{"compound": "Cs2NaYSb2", "space_group": "Ibam", "method": "r2SCAN+rVV10", "effective electron mass in the c direction [m₀]": 0.63, "me* along a [m₀]": 1.2, "me*[010] [m₀]": 3.4}
{"compound": "PtCu5Al2 intermetallic", "space_group": "#55", "method": "r2SCAN meta-GGA", "mean atomic volume [Å³ per atom]": 12.6}
{"compound": "Ba3Ga2Bi4 intermetallic", "space_group": "#15", "method": "r2SCAN+rVV10", "me*[010] [m₀]": 0.19, "electron effective mass at 8° from the c axis [m₀]": 0.32, "me* at 8° from the (100) plane normal [m₀]": 0.87}
{"compound": "Ba3Ca2Mg3 intermetallic", "space_group": "#71", "method": "r2SCAN meta-GGA", "saturation magnetic polarisation Js [T]": 0.003, "spin polarization P at the Fermi energy [%]": 23}
{"compound": "Ca5GaBi6", "space_group": "C2/m", "method": "r2SCAN+rVV10", "absorptive part of the interband relative permittivity at 0.5 eV": 65, "absorptive part of the interband relative permittivity at 0.75 eV": 30, "absorptive part of the interband relative permittivity at 1 eV": 22, "absorptive part of the interband relative permittivity at 1.25 eV": 15, "absorptive part of the interband relative permittivity at 1.5 eV": 12, "absorptive part of the interband relative permittivity at 2 eV": 13}
{"compound": "CaRhSb2 (calcium rhodium antimonide)", "space_group": "#129", "method": "r2SCAN meta-GGA", "hyperbolic window width [eV]": 0.41, "⟨ε2^inter⟩ (800–2500 nm)": 27}
{"compound": "Sr4Zr3O10 (strontium zirconium oxide)", "space_group": "#61", "method": "r2SCAN meta-GGA", "conduction-band effective mass [m₀]": 0.76}
{"compound": "BaTe5 (barium telluride)", "space_group": "#65", "method": "r2SCAN+rVV10", "hyperbolic window width [eV]": 0.00, "⟨ε2^inter⟩ (800–2500 nm)": 34}
{"compound": "Ba2CaNpS6 (barium calcium neptunium sulfide)", "space_group": "#14", "method": "r2SCAN+rVV10", "abs(CQ) for Ca [MHz]": 0.435, "highest Ca NQR frequency [MHz]": 0.090}
{"compound": "AgAu2Zn", "space_group": "P4/mmm", "method": "r2SCAN meta-GGA", "shortest Au–Zn distance [Å]": 2.70, "shortest Ag–Au distance [Å]": 2.92}
{"compound": "MnNi2Ir6", "space_group": "P-1", "method": "r2SCAN meta-GGA", "shortest Mn–Ni distance [Å]": 2.58, "nearest-neighbour Ir–Ir distance [Å]": 2.60, "shortest Ni–Ir distance [Å]": 2.61}
{"compound": "KCuPu2Te4 (potassium copper plutonium telluride)", "space_group": "#63", "method": "r2SCAN+rVV10", "EFG tensor eigenvalue Vzz for K [×10²¹ V/m²]": 0.52, "electric field gradient asymmetry η at the potassium nucleus": 0.31, "abs(CQ) for K [MHz]": 0.754, "highest K NQR frequency [MHz]": 0.383, "EFG tensor eigenvalue Vzz for Cu [×10²¹ V/m²]": 1.82, "electric field gradient asymmetry η at the copper nucleus": 0.92}
{"compound": "V5GaSi2 (vanadium gallium silicide)", "space_group": "#140", "method": "r2SCAN meta-GGA", "EFG tensor eigenvalue Vzz for Ga [×10²¹ V/m²]": 2.17, "electric field gradient asymmetry η at the gallium nucleus": 0.00, "abs(CQ) for Ga [MHz]": 8.98, "highest Ga NQR frequency [MHz]": 4.49, "EFG tensor eigenvalue Vzz for Si [×10²¹ V/m²]": 1.70, "electric field gradient asymmetry η at the silicon nucleus": 0.45}
{"compound": "FeNbSe2 (iron niobium selenide)", "space_group": "#14", "method": "r2SCAN+rVV10", "average Bader volume of Fe [Å^3]": 11.8, "average Bader volume of Nb [Å^3]": 14.3, "average Bader volume of Se [Å^3]": 27.5}
{"compound": "Ca3Ce2UAs6 (calcium cerium uranium arsenide)", "space_group": "#12", "method": "r2SCAN+rVV10", "net spin moment [μB per atom]": 0.00}
{"compound": "C13H12ClN3O4", "space_group": "#15", "method": "r2SCAN+rVV10 shifted to the HSE06 gap", "long-wavelength index of refraction": 2.02, "optical dielectric constant": 4.09, "589 nm refractive index": 2.33, "long-wavelength birefringence": 0.984, "Δn at 589 nm": 1.611, "energy at which direct absorption first reaches 1 per micrometre [eV]": 2.73}
{"compound": "ZrTi2Ni4As4 (zirconium titanium nickel arsenide)", "space_group": "#6", "method": "r2SCAN meta-GGA", "remark": "metallic, and in good metals electrons carry most of the heat", "Pugh's ductility index (B/G)": 2.02, "longitudinal wave velocity [km s⁻¹]": 5.82, "transverse acoustic velocity [km s⁻¹]": 3.18, "vm [km s⁻¹]": 3.54, "θ_Debye [K]": 428, "glass limit of κ_lat [W m⁻¹ K⁻¹]": 1.1}
{"compound": "argyrodite-type Ag7AsS6", "method": "HSE06 hybrid DFT", "computed lowest direct bandgap [eV]": 1.50, "computed Eg^SOC [eV]": 1.44}
{"compound": "V2CP MAX phase", "method": "r2SCAN meta-GGA", "reflectivity at 450 nm [%]": 44, "reflectivity at 550 nm [%]": 52, "reflectivity at 633 nm [%]": 52, "reflectivity at 650 nm [%]": 52}
{"compound": "U2Ti3Si4 (uranium titanium silicide)", "space_group": "#14", "method": "r2SCAN meta-GGA", "density of states at the Fermi level [per eV per atom]": 0.81}
{"compound": "Na2BaNpF8 (sodium barium neptunium fluoride)", "space_group": "#119", "method": "r2SCAN+U", "saturation magnetic polarisation Js [T]": 0.19}
{"compound": "Mg2Ga4Al intermetallic", "space_group": "#139", "method": "r2SCAN meta-GGA", "density of states at the Fermi level [per eV per atom]": 0.24}
{"compound": "Mg4Ag3Ga2 intermetallic", "space_group": "#12", "method": "r2SCAN meta-GGA", "hyperbolic window width [eV]": 0.00, "⟨ε2^inter⟩ (800–2500 nm)": 63}
{"compound": "YOF", "space_group": "#14", "method": "r2SCAN meta-GGA", "EFG tensor eigenvalue Vzz for Y [×10²¹ V/m²]": 3.53, "electric field gradient asymmetry η at the yttrium nucleus": 0.92, "EFG tensor eigenvalue Vzz for O [×10²¹ V/m²]": 0.81, "electric field gradient asymmetry η at the oxygen nucleus": 0.10, "abs(CQ) for O [MHz]": 0.504, "highest O NQR frequency [MHz]": 0.151}